Computed values

Ca2NiP [Amm2]
functional: PBEsol
bulk modulus: 56 GPa

Re2CoGa [No. 216]
functional: PBEsol
bulk modulus: 277 GPa

CaCdGa3 [No. 119]
functional: HSE12
bulk modulus: 55 GPa

Ga4Se5S [No. 8]
functional: PBEsol
bulk modulus: 22 GPa

Ti5MoAu2 [P-4m2]
functional: PET-OMat-S (machine-learned potential)
bulk modulus: 150 GPa

ZrRuNiGa [No. 216]
functional: PBEsol
bulk modulus: 188 GPa

Rb2PdF3Br [Amm2]
functional: PBEsol
bulk modulus: 18 GPa

MgScGe2 [No. 123]
functional: HISS
bulk modulus: 77 GPa

Ti3Pt2CoAl3 [No. 189]
functional: HISS
bulk modulus: 185 GPa

Ba2CaTaO6 [No. 12]
functional: PBEsol
bulk modulus: 112 GPa

SrLaAgSeTe2 [No. 63]
functional: PET-OMat-S (machine-learned potential)
bulk modulus: 38 GPa

HfCo2B2 [I4/mmm]
functional: PBEsol
bulk modulus: 267 GPa

TiHfNiAu [P4mm]
functional: PBEsol
bulk modulus: 155 GPa

Cd8S3SeTe4 [No. 156]
functional: PBEsol
bulk modulus: 47 GPa

RhGe2 [No. 140]
functional: HSE06
bulk modulus: 161 GPa

VSn2I6 [No. 12]
functional: rVV10
bulk modulus: 18 GPa

MgHfF6 [No. 225]
functional: PBEsol
bulk modulus: 78 GPa

Ti5MoSi2 [P-4m2]
functional: PET-MAD-S 1.6 (machine-learned potential)
bulk modulus: 138 GPa

RbCs2OCl [P4/mbm]
functional: PBEsol
bulk modulus: 18 GPa

Mo4S7Te [R3m]
functional: PBEsol
bulk modulus: 71 GPa

MoPd2Ir [Cmcm]
functional: PET-OMAD-S (machine-learned potential)
bulk modulus: 261 GPa

Ti2PdN [No. 194]
functional: PET-MAD-S 1.6 (machine-learned potential)
bulk modulus: 188 GPa

SrSiTeO6 [P-6c2]
functional: MACE-MPA-0 (machine-learned potential)
bulk modulus: 109 GPa

LiFeO3 [No. 148]
functional: PBEsol
bulk modulus: 98 GPa

MnCoF6 [No. 148]
functional: PBEsol
remark: not the ground state
bulk modulus: 30 GPa

W2NiPt [No. 47]
functional: MACE-MPA-0 (machine-learned potential)
bulk modulus: 305 GPa

CsCl3 [No. 166]
functional: HSE06
bulk modulus: 9 GPa

TiPtZnIn [No. 216]
functional: HSE06
bulk modulus: 145 GPa

TaW2MoCo2 [No. 42]
functional: PBEsol
bulk modulus: 292 GPa

RbLiSe [No. 129]
functional: LDA
bulk modulus: 27 GPa

CdSbP [No. 156]
functional: rVV10
bulk modulus: 39 GPa

Ca2LaNbO6 [No. 12]
functional: SevenNet-0 (machine-learned potential)
bulk modulus: 121 GPa